We ran rev-vdW-DF2 on Ta(HCl)(NH2)Cl3* on the N-terminated ε-TaN(10-11) surface and found that its d_min(Ta–N), adsorbate Ta to surface N is 2.17 Å, its shortest Ta(adsorbate)–Ta(surface) bond length is 2.88 Å, its d_min(Cl–Ta), adsorbate Cl to surface Ta is 2.46 Å, its d_min(N–Ta), adsorbate N to surface Ta is 2.19 Å, its longest Ta–Cl bond in the adsorbed species is 2.94 Å and its chlorine–hydrogen bond length in the adsorbate is 1.34 Å.